Calculated properties

cubic Al12W [Im-3], La_W, site fraction 1/4 / r²SCAN / electronic density of states near the Fermi level (within about 0.4 eV) 0.389 states/eV per atom
orthorhombic Mn2SeSO8 [Amm2] / r²SCAN / cell volume per atom 12.6 Å³/atom
LaCrS3 [Pnma], (001) surface, 6.5 Å film / PBEsol+SOC / maximum local spin moment 2.912 μ_B / largest orbital moment magnitude on any atom 0.024 μ_B
tetragonal AlZn3Pd4Sr2 [P-4m2], V_Pd^× (site 1 of 3), 30-atom supercell, referenced to the pure elements / HSE06 (remark: doubtful: it includes the strain energy of another functional's geometry) / E_form 1.63 eV
tetragonal ordered Cd0.5Hg0.5Ge0.5Si0.5P2 [I-4] / PBEsol / heat of formation -0.10 eV per atom
FePt4 [I4/m] / MEAM (force field) / cell volume per atom 14.4 Å³/atom
ZnTe, C_Zn, site fraction 1/16 / PBEsol / substitutional energy 5.37 eV
cubic UB12(001) surface [Fm-3m], d_slab = 7.4 Å / HISS (remark: doubtful: it includes the strain energy of another functional's geometry) / surface energy σ 4.49 J m⁻²
K3H2F [Immm], (100) surface, 7.7 Å film / r²SCAN / surface energy σ 0.37 J m⁻²
monoclinic Al3B5N5P3 [Cm], freestanding sheet, 2-layer / r²SCAN+D3(BJ)-ATM / electron effective mass 0.62 mₑ
monoclinic ordered Hf0.5Ti0.5S2 [C2/m] / HSE06+D3 / cell volume per atom 21.0 Å³/atom
monoclinic ordered In0.4Ga0.6P0.4Sb0.6(010) surface [Cm], d_slab = 6.4 Å / HSE06 / calculated direct band gap 1.138 eV